Calculated properties

Within TM, the (100) surface of Sc5SbSe5 (space group C2/m) (11.5 Å film) is found to have an E$_{vac}$ − E$_{F}$ of 3.8 eV.

Within r2SCAN+SOC, Al3 Ir1 Ru2 Sc3(10$\bar{1}$0) surface (space group P$\bar{6}$2m) (thickness t = 11.7 Å) is found to have an E$_{vac}$ − E$_{F}$ of 3.5 eV.

Ni1 Ti1(001) surface (space group P2$_{1}$/m) (thickness t = 4.6 Å) was studied in DFT (r2SCAN), where its E$_{vac}$ − E$_{F}$ equals 3.9 eV.

Within DFT (PBEsol), the (11-20) surface of RbAu3Si (space group R3m) (13.6 Å film) is found to have an E$_{vac}$ − E$_{F}$ of 3.5 eV.